bare W(110), reaction MoOF4 → MoF4* + O* at a full inhibitor layer of butanethiol (bound by BuSH → C4H9S* + ½ H2; 6.1 per nm²), less one molecule per cell,, 1.48 nm² cell, gas at 10 Pa / transition-state theory on r2SCAN+rVV10 (remark: not checked against measurements; from a constrained structure, not a true saddle; the adsorbed precursor is ionized, so this holds only at about one per cell; the rate leaves out the wait in a deeper state, so may be far too fast; the reference layer relaxed to a lower form; the top may be a constrained point on the way into the layer; with estimated vibrations) / log10(net TOF / s⁻¹) at 250 °C, without competing reactions 4.2 / log10(net TOF / s⁻¹) at 400 °C, without competing reactions 4.2 / log10(net TOF / s⁻¹) at 550 °C, without competing reactions 4.1
bare ruthenium(0001), reaction [C6H6O3P]* + Ru(tmm)(CO)3 → [C6H6O3P]Ru(tmm)(CO)2* + CO (Ru(tmm)(CO)3 = tricarbonyl(trimethylenemethane)ruthenium) at a full inhibitor layer of phenylphosphonic acid (bound by PhPO3H2 → PC6H6O3* + ½ H2; 1.9 per nm²), 1.57 nm² periodic slab model / rev-vdW-DF2//r2SCAN+rVV10 (remark: not checked against measurements) / ΔE, separated reactants → adsorbed products 0.70 eV / ΔE, separated reactants → separated products 1.07 eV
bare Cu(111), triisobutylaluminium adsorbed, 1.48 nm² cell / optB88-vdW//r2SCAN+rVV10 (remark: not checked against measurements) / molecular adsorption energy, E(surface + molecule) − E(surface) − E(molecule) -1.56 eV
a-Al2O3 slab with 7.2 surface OH per nm², reaction MoCl5 → MoCl4* + Cl* at a full inhibitor layer of FC6H4NH2 (bound by FC6H4NH2 + OH* → C6H5NF* + H2O; 3.6 per nm²), less one molecule per cell,, 1.11 nm² periodic slab model / r2SCAN+rVV10 (remark: not checked against measurements; an unconfirmed saddle; one patch of a glass that a learned potential made; the slab has a lower form) / saddle-point energy relative to the isolated reactants -0.71 eV / barrier height measured from the adsorbed state 0.84 eV / inhibitor-induced shift in transition-state energy (inhibited minus uninhibited surface, each at its best site) 1.05 eV
hydroxylated wurtzite ZnO(0001) (5.6 bridging OH/nm²), reaction [C4H9S]* + Ru(EtCp)2 → EtCp* + [C4H9S]Ru(EtCp) (Ru(EtCp)2 = bis(ethylcyclopentadienyl)ruthenium) at a full inhibitor layer of butanethiol (bound by BuSH + OH* → C4H9S* + H2O; 5.5 per nm²), less one molecule per cell,, 1.44 nm² supercell, gas pressure 10 Pa / transition-state theory on r2SCAN+rVV10 (remark: not checked against measurements; from a constrained structure, not a true saddle; the final products' energy is unknown; the polar slab has an unscreened field; with estimated vibrations) / log10(net TOF / s⁻¹) at 150 °C, without competing reactions -58.6 / log10(net TOF / s⁻¹) at 250 °C, without competing reactions -47.7 / log10(net TOF / s⁻¹) at 350 °C, without competing reactions -40.3
a-HfO2 slab with 6.7 surface OH per nm², HfCl4 adsorbed on a full inhibitor layer of 1,2,4-triazole (bound by triazole + OH* → C2H2N3* + H2O; 4.2 per nm²), 1.19 nm² periodic slab model / transition-state theory on rev-vdW-DF2//r2SCAN+rVV10 (remark: not checked against measurements; one patch of a glass that a learned potential made; with estimated vibrations) / Arrhenius activation energy of molecular desorption at 250 °C 1.23 eV / lg(k_des/s⁻¹), molecular desorption, T = 150 °C 3.5 / lg(k_des/s⁻¹), molecular desorption, T = 250 °C 6.3 / lg(k_des/s⁻¹), molecular desorption, T = 350 °C 8.2
CoSi2(111) (bare, Si-Co-Si termination), reaction MoCl5 → MoCl4* + Cl* at a full inhibitor layer of butanethiol (bound by BuSH → C4H9S* + H*; 3.6 per nm²), 1.10 nm² periodic slab model / rev-vdW-DF2//r2SCAN+rVV10 (remark: not checked against measurements; from a constrained structure, not a true saddle) / saddle-point energy relative to the isolated reactants -1.15 eV / inhibitor-induced shift in transition-state energy (inhibited minus uninhibited surface, each at its best site) 1.22 eV
(2×1)-reconstructed Si0.5Ge0.5(100) with each dimer atom capped by one H, MoOCl4 adsorbed, 1.22 nm² supercell, gas pressure 10 Pa / transition-state theory on HSE06-D3(BJ)//r2SCAN+rVV10 (remark: not checked against measurements; an electron probably moves on adsorption; its electronic state is in doubt; one random arrangement of the alloy) / lg θeq for molecular adsorption at 250 °C, with no reactions considered -3.7
amorphous WO3 with 4.1 OH/nm² (model of the native oxide on W), tricarbonyl(1,3-cyclohexadiene)ruthenium adsorbed, 1.46 nm² periodic slab model / HSE06-D3(BJ)//r2SCAN+rVV10 (remark: not checked against measurements; one patch of a glass that a learned potential made) / molecular adsorption energy, E(surface + molecule) − E(surface) − E(molecule) -0.95 eV
bare TiN(100) surface, reaction [C2H3O2]* + Ru(cymene)(chd) → [C2H3O2]Ru(cymene)* + chd (Ru(cymene)(chd) = (1,3-cyclohexadiene)(p-cymene)ruthenium) at a full inhibitor layer of acetic acid (bound by AcOH → C2H3O2* + ½ H2; 5.6 per nm²), 1.78 nm² supercell, gas pressure 10 Pa / transition-state theory on r2SCAN+rVV10 (remark: not checked against measurements; from a constrained structure, not a true saddle; its electronic state is in doubt; with estimated vibrations) / activation energy of the reaction from the adsorbed state, from the local Arrhenius slope at 250 °C 5.07 eV / log10(ν / s⁻¹) of the reaction out of the adsorbed state at 250 °C 12.6 / log10[k(250 °C)/s⁻¹] for the adsorbed precursor state reacting -36.2 / base-10 logarithm of the reactive sticking coefficient, 250 °C -49.7
bare platinum(111), reaction C2H3O2* + H2O → AcOH + OH* at a full inhibitor layer of acetic acid (bound by AcOH → C2H3O2* + ½ H2; 7.2 per nm²), 1.67 nm² supercell, gas pressure 10 Pa / transition-state theory on r2SCAN+rVV10 (remark: this method missed its lab check on layers' densities and losses; a higher saddle may lie on the way; includes a rearrangement of the surface) / activation energy of the reaction from the adsorbed state, from the local Arrhenius slope at 250 °C 0.76 eV / log10(ν / s⁻¹) of the reaction out of the adsorbed state at 250 °C 12.1 / log10[k(250 °C)/s⁻¹] for the adsorbed precursor state reacting 4.8
amorphous InGaZnO4 with 6.9 OH per nm², reaction O-H* + Ru(EtCp)2 → O-Ru(EtCp)* + EtCpH (Ru(EtCp)2 = bis(ethylcyclopentadienyl)ruthenium) at a full inhibitor layer of aniline (bound by aniline + OH* → C6H6N* + H2O; 4.3 per nm²), less one molecule per cell,, 1.16 nm² cell / r2SCAN+rVV10 (remark: not checked against measurements; a spectator ligand has slipped on or left its metal; crowded by its periodic images; from a constrained structure, not a true saddle; one patch of a glass that a learned potential made; the slab has a lower form) / barrier height measured from the adsorbed state 3.49 eV
SiOCH, modeled as methylated amorphous SiO2 with 2.8 Si-CH3 and 1.4 OH per nm², reaction CCTBA → Co2(CO)5(C6H10)* + CO (CCTBA = dicobalt hexacarbonyl tert-butylacetylene) at a full inhibitor layer of (dimethylamino)trimethylsilane (bound by SiMe3(NMe2) + H* → SiC3H9* + C2H7N; 0.7 per nm²), 1.45 nm² supercell, gas pressure 10 Pa / transition-state theory on optB88-vdW//r2SCAN+rVV10 (remark: not checked against measurements; its electronic state is in doubt; one patch of a glass that a learned potential made; the slab may have a lower form; with estimated vibrations) / log10(net TOF / s⁻¹) at 150 °C, without competing reactions -19.1 / log10(net TOF / s⁻¹) at 250 °C, without competing reactions -16.2 / log10(net TOF / s⁻¹) at 350 °C, without competing reactions -14.2
distorted cubic TaN(100), bare, MoCl5 adsorbed on a full inhibitor layer of 3-hexyne (bound by hexyne → C6H9* + ½ H2; 3.2 per nm²), 1.54 nm² periodic slab model / transition-state theory on rev-vdW-DF2//r2SCAN+rVV10 (remark: not checked against measurements; each molecule is taken to wait as the bound ion; its electronic state is in doubt; the adsorbed precursor is ionized, so this holds only at about one per cell; the ideal slab's distortion is peculiar to this cell; with estimated vibrations) / Arrhenius activation energy of molecular desorption at 400 °C 1.26 eV / lg(k_des/s⁻¹), molecular desorption, T = 250 °C 4.6 / lg(k_des/s⁻¹), molecular desorption, T = 400 °C 7.4 / lg(k_des/s⁻¹), molecular desorption, T = 550 °C 9.1
4H-SiC(0001) slab with every top-layer silicon atom terminated by one hydrogen atom, reaction Si-H* + Ru(tmm)(CO)3 → Si-Ru(CO)3(tmm·H)* (Ru(tmm)(CO)3 = tricarbonyl(trimethylenemethane)ruthenium), 0.98 nm² supercell, gas pressure 10 Pa / transition-state theory on r2SCAN+rVV10 (remark: this method missed its lab check on sticking probabilities; on the hexagonally stacked one of this polytype's two terraces; with estimated vibrations) / log10(ν / s⁻¹) of the reaction out of the adsorbed state at 250 °C 12.5 / log10[k(250 °C)/s⁻¹] for the adsorbed precursor state reacting -7.7
amorphous Si3N4 with 4.3 NH2 and 4.3 NH per 100 Å² of surface, reaction [C2H5S2]* + Ru(tmm)(CO)3 → [C2H5S2]Ru(tmm)(CO)2* + CO (Ru(tmm)(CO)3 = tricarbonyl(trimethylenemethane)ruthenium) at a full inhibitor layer of 1,2-ethanedithiol (bound by ethanedithiol + NH2* → C2H5S2* + NH3; 3.4 per nm²), 1.16 nm² supercell, gas pressure 10 Pa / transition-state theory on optB88-vdW//r2SCAN+rVV10 (remark: not checked against measurements; an unconfirmed saddle; its edge-sharing tetrahedra may be unusually reactive; one patch of a glass that a learned potential made; the reference layer relaxed to a lower form; the slab has a lower form; with estimated vibrations) / common logarithm of the rate coefficient for the reverse process (per second) at 250 °C 3.7 / base-10 logarithm of the reactive sticking coefficient, 250 °C -13.6